amorphous InGaZnO4 of low density (5.53 g/cm³), O atom (bonded to 1 In and 3 Zn at 1.92 to 2.13 Å), defect-free, quenched sample 1 by LAK on r²SCAN geometries (remark: such values missed their lab check; a learned potential made the glass) -> ¹⁷O quadrupolar coupling constant C_Q -3.17 MHz